Calculated properties

Within DFT-r2SCAN, La2Pt2SiAs (space group P-3m1) is found to have a net magnetic moment of 0.00 μB/atom. Ca$_{2}$BeN$_{2}$ (space group Ibam, orthorhombic) was studied in r2SCAN+rVV10, where its net magnetic moment equals 0.00 μB/atom.